Crystal; Symmetry; System; Method; Remark; Result
KNa2BiBr6; No. 146; -; GGA-PBEsol; -; static dielectric constant 7.9
ordered Ge0.5Si0.5O2; No. 65; -; HSE06+BSE; -; refractive index at 589 nm including excitonic effects 1.929
NbHf2SiC4; P3m1; -; MACE-MPA-0 (machine-learned potential); -; incompressibility 140 GPa
LiBa2AgBr6; No. 146; -; r²SCAN; doubtful; hole effective mass (harmonic mean over directions) 1.600 mₑ
Rb2KInBr4; No. 10; -; r²SCAN; doubtful; hole effective mass (harmonic mean over directions) 2.020 mₑ
MgHg4SeTe4; R3m; -; HSE; -; computed energy band gap 0.00 eV
Rb2MoI4Br2; No. 139; -; MACE-MPA-0 (machine-learned potential); doubtful: it relaxed to a cell whose proportions differ from the given one's by over 8%; minimum optical phonon frequency ω_min at the Γ point (imaginary modes negative) -25.96 cm^-1
Heusler MnCo2Ti; -; -; revTPSS; -; "D(E) averaged from about 0.2 eV below to about 0.2 eV above EF 0.491 states/eV per atom; mean Fermi speed 3.144 10⁵ m/s; spin polarization near EF 67.42 %; largest single-site spin moment (m_max) 3.141 Bohr magnetons"
ordered Sn0.5Ge0.5O2; No. 119; -; r²SCAN; -; "unit-cell edge length a 3.863 Å; lattice parameter c 9.685 Å; density ρ 5.866 g/cm^3; mean nearest-neighbour distance 1.920 Å; smallest first-neighbour distance of germanium 1.864 Å; maximum first-shell bond length around germanium 1.960 Å"
SrCd2F6; No. 162; -; vdW-DF-cx; -; incompressibility 65 GPa
ScV2N; No. 65; -; r²SCAN; -; E_f -0.83 eV/atom
Na2KPS4; No. 121; -; LDA; -; computed energy band gap 2.31 eV
Al4InNPAs3; No. 8; on the lattice of Al4GaNPAs3; PET-MAD-S 1.6 (machine-learned potential); -; minimum optical phonon frequency ω_min at the Γ point (imaginary modes negative) 77.38 cm^-1
Ga2Al5As2Sb5; R3m; +2.4% uniaxial strain along [0001], other dimensions held; HSE; -; computed energy band gap 0.89 eV
Sr4Po3S; No. 221; -; GGA-PBEsol; -; CBM effective mass 0.33 mₑ
Ta2Ti2GeSi; P4mm; -; LDA; -; D(E) averaged from about 0.2 eV below to about 0.2 eV above EF 0.582 states/eV per atom